Calculated properties

crystal; symmetry; case; method; result; measured
MgGa₂SnN₄; Fmm2; -; PBEsol; "onset of the high-absorption region (α ≥ 10/μm) 2.795 eV; power reflection coefficient at 589 nm 20.95 %; refractive index at a wavelength of 589 nm 2.654; k at 589 nm 0.278; refractive index at a wavelength of 193 nm 2.588; k at 193 nm 1.581"; -
AlVO₄; I4₁/amd; cell parameters taken from ScVO₄; PBEsol; "onset of the high-absorption region (α ≥ 10/μm) 2.949 eV; power reflection coefficient at 589 nm 20.70 %; refractive index at a wavelength of 589 nm 2.670; k at 589 nm 0.000; refractive index at a wavelength of 193 nm 1.857; k at 193 nm 1.258"; -
Na₂HCl; P4/mmm; -; MS0; "onset of the high-absorption region (α ≥ 10/μm) 5.098 eV; power reflection coefficient at 589 nm 5.923 %; refractive index at a wavelength of 589 nm 1.643; k at 589 nm 0.000; refractive index at a wavelength of 193 nm 1.659; k at 193 nm 0.896"; -
PbS; Cmcm; at 6 GPa; HSE06; "onset of the high-absorption region (α ≥ 10/μm) 2.127 eV; power reflection coefficient at 589 nm 42.73 %; refractive index at a wavelength of 589 nm 4.732; refractive index at a wavelength of 193 nm 1.312; k at 193 nm 2.257"; PbS (galena, Fm-3m) at ambient pressure: refractive index = 4.3 (at 589 nm)
BeCu₂GeS₄; I4̄; (001) in-plane biaxial strain of -0.5%; PBEsol; "onset of the high-absorption region (α ≥ 10/μm) 1.664 eV; power reflection coefficient at 589 nm 29.58 %; refractive index at a wavelength of 589 nm 2.874; k at 589 nm 1.147; refractive index at a wavelength of 193 nm 2.473; k at 193 nm 1.716"; -
CsPbI₃; Cmcm; +1.6% (001) biaxial strain, out-of-plane dimension fixed; HSE06; "onset of the high-absorption region (α ≥ 10/μm) 3.332 eV; power reflection coefficient at 589 nm 15.15 %; refractive index at a wavelength of 589 nm 2.275; k at 589 nm 0.000; refractive index at a wavelength of 193 nm 1.476; k at 193 nm 0.504"; unstrained CsPbI3 (phase not stated): refractive index = 2.46 (at 435 nm)
Pb4HgSeTe4; I4/mmm; -; r2SCAN; "onset of the high-absorption region (α ≥ 10/μm) 1.242 eV; power reflection coefficient at 589 nm 60.20 %; k at 589 nm 3.717; refractive index at a wavelength of 193 nm 1.208; k at 193 nm 1.260"; -
SrCa₃Po₄; Pm3̄m; +1.5% (110) biaxial strain, out-of-plane dimension fixed; HSE06; "onset of the high-absorption region (α ≥ 10/μm) 3.213 eV; power reflection coefficient at 589 nm 22.60 %; refractive index at a wavelength of 589 nm 2.812; k at 589 nm 0.004; refractive index at a wavelength of 193 nm 1.839; k at 193 nm 2.260"; -
Cs₂TlPO₄; Imm2; -; r2SCAN; "onset of the high-absorption region (α ≥ 10/μm) 4.269 eV; power reflection coefficient at 589 nm 8.892 %; refractive index at a wavelength of 589 nm 1.850; k at 589 nm 0.000; refractive index at a wavelength of 193 nm 1.534; k at 193 nm 0.941"; -
rhombohedral double perovskite Ba₂BiSbO₆; -; (0001) in-plane biaxial strain of +1%; HSE06; "onset of the high-absorption region (α ≥ 10/μm) 3.954 eV; power reflection coefficient at 589 nm 13.31 %; refractive index at a wavelength of 589 nm 2.149; k at 589 nm 0.000; refractive index at a wavelength of 193 nm 1.934; k at 193 nm 0.828"; -
Zn5HgSe3Te3; P3m1; -; r2SCAN; "onset of the high-absorption region (α ≥ 10/μm) 2.800 eV; power reflection coefficient at 589 nm 25.04 %; refractive index at a wavelength of 589 nm 2.984; k at 589 nm 0.226; refractive index at a wavelength of 193 nm 1.939; k at 193 nm 2.215"; -
thortveitite-type Mg₂As₂O₇; -; -; PBEsol; "onset of the high-absorption region (α ≥ 10/μm) 4.490 eV; power reflection coefficient at 589 nm 9.775 %; refractive index at a wavelength of 589 nm 1.910; k at 589 nm 0.000; refractive index at a wavelength of 193 nm 1.935; k at 193 nm 0.431"; -
SrAsH; R3m; (0001) in-plane biaxial strain of +1.5%; r2SCAN+rVV10; "onset of the high-absorption region (α ≥ 10/μm) 2.187 eV; power reflection coefficient at 589 nm 29.32 %; refractive index at a wavelength of 589 nm 3.333; k at 589 nm 0.296; refractive index at a wavelength of 193 nm 1.808; k at 193 nm 1.871"; -
N; C222₁; P = 1 GPa; HSE06+D3; "onset of the high-absorption region (α ≥ 10/μm) 10.09 eV; power reflection coefficient at 589 nm 2.720 %; refractive index at a wavelength of 589 nm 1.395; k at 589 nm 0.000; refractive index at a wavelength of 193 nm 1.481; k at 193 nm 0.000"; N2 (solid) at ambient pressure: refractive index = 1.22 (4 K)
MgCd₂Zn₂O₅; I4̄m2; (001) in-plane biaxial strain of -1.6%; r2SCAN; "onset of the high-absorption region (α ≥ 10/μm) 2.603 eV; power reflection coefficient at 589 nm 13.06 %; refractive index at a wavelength of 589 nm 2.050; k at 589 nm 0.360; refractive index at a wavelength of 193 nm 1.938; k at 193 nm 0.568"; -
MgGa2Te4; Aem2; -; PBEsol; "onset of the high-absorption region (α ≥ 10/μm) 1.796 eV; power reflection coefficient at 589 nm 39.19 %; refractive index at a wavelength of 589 nm 4.070; k at 589 nm 1.034; refractive index at a wavelength of 193 nm 1.269; k at 193 nm 2.283"; -
columbite-type SnO₂; -; -; SOGGA; "onset of the high-absorption region (α ≥ 10/μm) 3.446 eV; power reflection coefficient at 589 nm 15.53 %; refractive index at a wavelength of 589 nm 2.288; k at 589 nm 0.150; refractive index at a wavelength of 193 nm 2.225; k at 193 nm 0.717"; SnO2 (rutile, P42/mnm): refractive index = 2.006
LaBiIn₂O₆; Pmn2₁; (010) in-plane biaxial strain of +0.5%; HSE06; "onset of the high-absorption region (α ≥ 10/μm) 4.517 eV; power reflection coefficient at 589 nm 15.94 %; refractive index at a wavelength of 589 nm 2.329; k at 589 nm 0.000; refractive index at a wavelength of 193 nm 2.539; k at 193 nm 1.278"; -
Mg₂HfO₄; C2/m; -; mTASK; "onset of the high-absorption region (α ≥ 10/μm) 7.559 eV; power reflection coefficient at 589 nm 5.942 %; refractive index at a wavelength of 589 nm 1.645; k at 589 nm 0.000; refractive index at a wavelength of 193 nm 1.904; k at 193 nm 0.001"; -
PbSe; I4/mmm; -; HSE06; "onset of the high-absorption region (α ≥ 10/μm) 1.948 eV; power reflection coefficient at 589 nm 41.40 %; refractive index at a wavelength of 589 nm 4.524; k at 589 nm 0.606; refractive index at a wavelength of 193 nm 0.876; k at 193 nm 1.472"; PbSe (NaCl-type, Fm-3m): refractive index = 4.54 (at 6000 nm)
Ga₂AlB₂N₅; Imm2; -; mBJ; "onset of the high-absorption region (α ≥ 10/μm) 5.487 eV; power reflection coefficient at 589 nm 13.07 %; refractive index at a wavelength of 589 nm 2.132; k at 589 nm 0.000; refractive index at a wavelength of 193 nm 2.592; k at 193 nm 0.352"; -
wolframite-type NiMoO₄; -; -; PBEsol; "onset of the high-absorption region (α ≥ 10/μm) 1.413 eV; power reflection coefficient at 589 nm 38.85 %; refractive index at a wavelength of 589 nm 3.802; k at 589 nm 1.347; refractive index at a wavelength of 193 nm 1.611; k at 193 nm 1.339"; -
Mg₃Zn₃Se₅Te; P3m1; -; SCAN0; "onset of the high-absorption region (α ≥ 10/μm) 4.564 eV; power reflection coefficient at 589 nm 15.06 %; refractive index at a wavelength of 589 nm 2.268; k at 589 nm 0.000; refractive index at a wavelength of 193 nm 2.991; k at 193 nm 1.299"; -
argyrodite Li₆PO₅Cl; -; -; r2SCAN; "onset of the high-absorption region (α ≥ 10/μm) 7.458 eV; power reflection coefficient at 589 nm 5.916 %; refractive index at a wavelength of 589 nm 1.643; k at 589 nm 0.000; refractive index at a wavelength of 193 nm 1.952; k at 193 nm 0.020"; -